Simulation summary

According to DD-RSH-CAM, a hafnium atom occupying an aluminum lattice site in monoclinic ordered Ga₀.₁₂₅Al₀.₈₇₅N [Cm, no. 8] (ordered alloy, Wyckoff position 4b, coordinated by 4 N at an average distance of 1.89 Å) has a r_min(Hf–N), charge state q = +1 of 2.03 angstrom, a distance of the Hf atom from the lattice site, charge +1 of 0.07 angstrom, a r_min(Hf–N), charge state q = 0 of 2.03 angstrom, a distance of the Hf atom from the lattice site, charge 0 of 0.16 angstrom, a r_min(Hf–N), charge state q = -2 of 2.01 angstrom and a distance of the Hf atom from the lattice site, charge -2 of 0.39 angstrom.
According to ωB97M-V//ωB97X-D3(BJ), the gas-phase dissociation Ag(Me-amd)⁺ → Ag⁺ + Me-amd (Me-amd: N,N'-dimethylacetamidinato) (remark: not checked against measurements) has a reaction energy for dissociation at 0 K of 2.69 eV.
At the r2SCAN level, V_O defect in the interface region of a-HfO₂ on a-SiO₂ (1.5 Å into the amorphous SiO2 from interface 1, total charge +1, reaction: H in the O vacancy → the vacancy + H on a nearby anion) (remark: one path at one site in one model; more than one step, with one saddle converged; only H's modes are counted; not checked against measurements) shows a ZPE correction to the forward barrier (H) of -0.075 eV, a ΔZPE of the forward barrier for D of -0.053 eV, a zero-point shift of the backward barrier, protium of -0.145 eV, a zero-point vibrational energy correction to the reverse activation barrier, deuterium isotope of -0.103 eV, a ΔE_ZPE (reaction, H) of 0.070 eV and a ΔZPE of reaction for D of 0.050 eV.
At the ωB97M-V//ωB97X-D3(BJ) level, the gas-phase dissociative ionization e⁻ + SiF(OEt) → SiF⁺ + OEt + 2 e⁻ (remark: not checked against measurements; a structure keeps a stray imaginary mode) shows a thermochemical threshold at 0 K of 12.13 eV.
According to scalar-relativistic r2SCAN, a single gas-phase pair of neutral K and Pb atoms (lowest of the calculated electronic states) has an excitation energy from the lowest to the next electron configuration found at 0.35 Å of 0.62 eV, an excitation energy from the lowest to the next electron configuration found at 0.45 Å of 0.72 eV, an excitation energy from the lowest to the next electron configuration found at 0.5 Å of 0.02 eV, an excitation energy from the lowest to the next electron configuration found at 0.6 Å of 0.31 eV, an excitation energy from the lowest to the next electron configuration found at 0.7 Å of 0.41 eV and an excitation energy from the lowest to the next electron configuration found at 0.8 Å of 0.39 eV.
According to r2SCAN, a Ga atom (with a share of the trapped electrons; neighbours O at 1.84, 1.89 and 1.94 Å; nearest metal Ga at 2.46 Å; 1.8 Å from the defect) at an O vacancy holding one H (charge -1; as H on metal; the missing O was bonded to 3 Ga; nearest metals Ga at 1.3 Å, Ga at 1.8 Å, Ga at 2.5 Å, Ga at 3.0 Å and Ga at 3.1 Å) in amorphous-phase Ga₂O₃ (remark: not checked against measurements; a learned potential made the glass; metals trap two of the electrons, and in HSE06 such forms are almost never as stable as charge +1; without the cell's charged background, about 0.2 eV higher per unit of positive charge; with the core hole its sign may differ) has a Ga 1s binding energy shift without final-state effects, relative to the Ga average in the defect-free film of 0.01 eV and an initial-state gallium 1s core-electron binding energy minus that of the same atom without the defect of -0.15 eV.
At the r2SCAN+rVV10//rev-vdW-DF2 level, CH₃C(C)OH* on mixed Ru/Si-terminated RuSi(110) (CsCl structure) (remark: the same calculation in rev-vdW-DF2 missed its lab check) shows a formation energy (gas-phase references: CH₄, H₂O, H₂) of 3.47 eV.
At the HSE06 + one-dimensional multiphonon theory level, the fluorine interstitial in monoclinic ZrO₂ [P2₁/c, no. 14] (spin-polarized, total moment 2 μB at charge state +1 and 1 μB at charge state 0, not the lowest-energy structure but a metastable one at charge state +1) (remark: the same atoms are lower as another defect; the host also self-traps holes; near or past the s-wave limit, so it only shows fast capture; such values missed their lab check badly, and real capture can be far faster) shows a hole capture cross section by direct multiphonon emission at 300 K for the defect in charge state 0 of 1.5e-13 cm², a hole capture cross section by direct multiphonon emission at 150 K for the defect in charge state 0 of 1.9e-13 cm², a hole capture cross section by direct multiphonon emission at 450 K for the defect in charge state 0 of 1.4e-13 cm², a hole capture coefficient C_p at 300 K by direct multiphonon capture, initial charge state 0 of 9.4e-07 cm³/s and an apparent activation energy E_σ for hole capture at charge 0, from the cross-section near 300 K of -0.01 eV.
According to TASK on r2SCAN geometries, β-Ga2O3 (C2/m) with Nb on 2.5% of the Ga sites (9.5×10²⁰ cm⁻³) (periodic array of neutral dopants, site beside 6 O, at the undoped r2SCAN lattice, site symmetry m, no spin-orbit coupling) (remark: not checked against measurements; its carriers are neither clearly free nor bound) has a calculated center of gravity of the majority-spin in-gap impurity band relative to the valence-band maximum of 3.96 eV, a calculated low-energy edge of the spin-majority impurity band (IB) in the forbidden gap, measured from the VB top of 3.95 eV, a calculated top of the majority-spin in-gap impurity band relative to the VBM of 3.97 eV, an occupied fraction of the impurity-derived majority-spin gap states of 100 %, a Nb contribution to the majority-spin impurity band in the band gap of 81 % and a total projected weight on Nb's neighbors of the in-gap impurity states in the majority spin channel of 8 %.
At the r2SCAN-D4//ωB97X-D3(BJ) level, the gas-phase dissociative ionization e⁻ + Si(SiMe3)Cl3 → SiCl3⁺ + SiMe3 + 2 e⁻ (remark: not checked against measurements) shows a thermochemical threshold at 0 K of 11.27 eV.
According to r2SCAN+rVV10, TiO₂ (rutile phase, 8-f.u. supercell, 1 Ti replaced with Sn) (commensurately strained (101) thin film on SnO₂, film space group P1, in the ideal rutile frame) (remark: not checked against measurements; for one orientation of the dopants; the cell is polar, so this may be a frozen ferroelectric's response; undoped rutile TiO2 comes out much too soft; includes local shifts around the defects) has an ionic polarization calculated from formal charges of 6.5 μC cm⁻².
According to PBEsol on HSE06 geometries, a complex of a silicon atom occupying an aluminum lattice site and an oxygen vacancy in α-Al₂O₃ (charge -2, spin 1/2, about C1 symmetry, nucleus: O with 4 Al at 1.87 to 1.94 Å, 3.36 Å from the atom with the most spin) (remark: the sign means little, as η is near 1) has a ¹⁷O quadrupole coupling constant of 2.13 MHz.
At the ωB97M-V//ωB97X-D3(BJ) level, the gas-phase ion-pair formation e⁻ + GaCl3(PH3) → GaCl2(PH3)⁺ + Cl⁻ + e⁻ (remark: not checked against measurements) shows a thermochemical threshold at 0 K of 7.47 eV.
According to LAK on r2SCAN geometries, an O atom (neighbours In at 2.01 Å (which has 5 O), In at 2.06 Å (5 O), In at 2.08 Å (6 O); 2.86 Å from the defect) at an O vacancy holding one H (charge +1; as H on metal; the missing O was bonded to 3 In; nearest metals In at 2.0 Å, In at 2.1 Å, In at 2.2 Å, In at 3.2 Å and Ga at 3.6 Å) in amorphous phase of In-Ga-Zn-O with 3:1:1 cation stoichiometry (remark: such values missed their lab check; a learned potential made the glass) has a ¹⁷O quadrupole coupling C_Q (eQV_zz/h) of 4.03 MHz and an asymmetry parameter η of the electric field gradient tensor of 0.70.
According to HSE06 on r2SCAN+rVV10 geometries, zinc blende ZnO co-doped with 8.33% Li and 8.33% Ga on the cation sites (zero stress, one Zn₄₀Li₄Ga₄O₄₈ special quasirandom structure (SQS)) (remark: not checked against measurements) has a ΔE relative to wurtzite of 5.0 meV per formula unit.
At the HISS level, the carbon interstitial in monoclinic HfO₂ (spin magnetic moments of 1 and 0 μB in charge states +1 and 0, respectively) (remark: such barriers missed their lab check, and real ones can be far lower) shows a classical e⁻ capture barrier (CCD curve crossing, q_initial = +1) of 0.05 eV and a ΔE_b for e⁻ capture (Marcus), initial charge state +1 of 0.05 eV.
At the ωB97X-D3(BJ) level, gaseous FeCp(CO)2⁻ (singlet, anion of: dicarbonyl(cyclopentadienyl)iron) shows a q_Hirshfeld(Fe) of -0.11 e, a Hirshfeld partial charge on the cyclopentadienyl (Cp) ligand of -0.33 e and a Hirshfeld partial charge on each coordinated CO of -0.28 e.
At the transition-state theory on rev-vdW-DF2//r2SCAN+rVV10 level, HfCl4 adsorbed on a full inhibitor layer of ethanethiol (bound by EtSH → C2H5S* + ½ H2; 6.3 per nm²), less one molecule per cell, on pristine Ru(0001) (surface cell area 1.57 nm², p = 10 Pa) (remark: not checked against measurements; with estimated vibrations) shows a log10 of the fractional coverage of physisorbed or chemisorbed intact molecules in equilibrium with the gas at 250 °C, not counting reactions of -11.5.
At the r2SCAN + Boltzmann transport level, cubic InCu₄Ca [F-43m, no. 216] (remark: this method missed its lab check) shows an electron mean free path λ at 295 K, from the ρλ product and the phonon-limited resistivity of 8.23 nm and a current-weighted electron MFP at 295 K of 9.36 nm.
According to LAK + a wind-force scattering model, the jump of one matrix ruthenium atom into an adjacent vacant ruthenium site in orthorhombic Ru₂Si [Pnma, no. 62] (Ru(4c) → Ru(4c), d = 2.75 Å, jump vector (-0.35, 0, 0.28) in units of a, b, c, nearest neighbor Si at 2.45 Å from the initial site and 2.44 Å from the final site) (remark: the same calculation in r2SCAN missed its lab check; may depend on the cell's size; its sign is often wrong in transition metals) has an electron-wind coefficient K = Z*_wind ρ for current along the jump (negative for a push along the electron flow) of -110 μΩ cm.
At the HSE06 level, interstitial H in amorphous Ga-Zn-O with an Ga/Zn atomic ratio of 1/1 (mean over 18 sampled sites with 2 Zn nearby) (remark: a learned potential made the glass; not checked against measurements; in r2SCAN it would probably ionise first at some sites) shows a min. hopping barrier (single hop), H moving among metals, charge state -1 of 0.82 eV.
According to ωB97X-D3(BJ), the gas-phase abstraction Ir(EtCp)(cod) + H → Ir(cyclo[C(CH2CH2)CHCHCHCH])(cod) + H2 (cod: 1,5-cyclooctadiene) has a q_Hirshfeld(Ir) in product 1 of 0.19 e, an internuclear distance R(H–H) of the bond created in the second product of 0.76 angstrom and a MBO(H–H) for the new bond in product 2 of 1.00.
At the r2SCAN level, interstitial O in amorphous In-Zn-O with an In/Zn atomic ratio of 2/1 (charge 0, as a peroxide ion, with O bonded to In at 2.11 Å, In at 2.23 Å, and O bonded to Zn at 1.97 Å, In at 2.20 Å) (remark: a learned potential made the glass) shows an O–O bond distance of 1.488 angstrom, a highest harmonic vibrational frequency of the defect atoms (host fixed) of 858 1/cm and a mean Bader charge on those oxygen atoms of -0.70 e.
According to RPBE ΔSCF on r2SCAN+rVV10 geometries, a surface Al atom (bonded to 6 Ru and 2 Al, and to O of the adsorbate; level with the adsorbate-free surface's top heavy atom) beside reacted SOCl2 (split into OS (on Al and Ru) and 2 × Cl (on Al and Ru)) on RuAl(110) (clean surface) (θ = 1.00 nm⁻²) (remark: its lab check passed, but had no case like this; other products may be lower) has an Al 2p3/2 binding energy shift relative to the substrate peak of 0.63 eV.
At the HSE06 on r2SCAN geometries level, an O atom (bonded to 1 In, 1 Ga and 1 Zn; 2.79 Å from the defect) at an O vacancy holding one H (charge -1; as H on metal; the missing O was bonded to 2 In and 1 Ga; nearest metals Zn at 1.5 Å, In at 1.9 Å, Zn at 2.1 Å, Zn at 2.6 Å and Ga at 3.0 Å) in a-InGaZnO₄ model prepared by cooling at 270 K/ps (remark: such values missed their lab check; a learned potential made the glass; metals trap two of the electrons, and in HSE06 such forms are almost never as stable as charge +1; includes a lasting rearrangement of the glass) shows a ¹⁷O quadrupole coupling C_Q (eQV_zz/h) of 6.37 MHz.
According to r2SCAN+rVV10, polar Pca2₁ ZrO₂ with cation-site fractions of 6.25% La and 3.12% Mo (zero stress, one Zr₂₉La₂MoO₆₄ special quasirandom structure (SQS)) (remark: not checked against measurements) has a Hill average of the bulk modulus, K_H of 177 GPa and a Hill-averaged shear modulus of 95 GPa.
At the RPBE on rescaled r2SCAN geometries level, a free-standing [111] nanowire (d = 0.42 nm) of cubic CoSi [P2₁3, no. 198] (modeled as a periodic Co₅Si₅ cell of 10 atoms) (remark: not checked against measurements; partly reconstructed from the ideal cut) shows an energy per atom relative to the bulk crystal at 0 K of 1.380 eV atom⁻¹ and an excess energy normalized by the nominal surface area at 0 K of 2.14 J m⁻².
At the r2SCAN level, slip by [001] on (100) in Nb [Im-3m] (remark: not checked against measurements) shows an unstable stacking energy, atoms relaxed only perpendicular to the fault plane of 2041 mJ/m², a fractional slip displacement at the energy maximum, relaxed only along the plane normal of 0.5 and an ideal shear strength (atoms relaxed only normal to the slip plane) of 20.91 GPa.
According to r2SCAN+rVV10, selenium interstitial embedded in the layer of an unsupported 1T-PtSe₂ monolayer (remark: depends on the cell's size; the same atoms are lower as another defect; not checked against measurements) has a binding energy of the free neutral atom to the sheet (positive if bound) of -0.14 eV.
At the LAK on r2SCAN geometries level, a Ga atom (bonded to 4 O at 1.82 to 1.91 Å) (the higher in coupling of 2 such) in amorphous In-Ga-Zn oxide (In:Ga:Zn = 2:1:1) (defect-free, quenched sample 1) (remark: such values missed their lab check; a learned potential made the glass) shows a quadrupole interaction constant C_Q of the ⁷¹Ga nucleus of 20.7 MHz.
At the ωB97M-V//PBE0-D3(BJ) level, gaseous PtBr4 (remark: a ground state's spin is unsure) shows a ground-state spin multiplicity (2S+1) of 3.
According to r2SCAN + Landauer transport, Al at the Σ5 (001) twist grain boundary in fcc Ir (substituting for Ir, 2.71 solute atoms per nm²) (remark: this method missed its lab check on pure metals' clean boundaries; may not be converged) has an impurity-induced excess boundary resistance (resistance × area) of 0.135 fΩ m², an area-normalized resistance of 0.739 fΩ m², an average reflection probability R of 60.0 % and a Landauer conductance per unit area of 0.8114 ×10¹⁵ S/m².